Simulation summary

Task: estimate the r2SCAN solubility by mass action in a pair-diffusion simulation result for 20 nm of Si with 4.6×10²⁰ cm⁻³ As on 1×10¹⁸ cm⁻³ In, after 0.035 s at 1200 °C.
Answer: surface concentration of electrically active dopant 16.5 10¹⁹ cm⁻³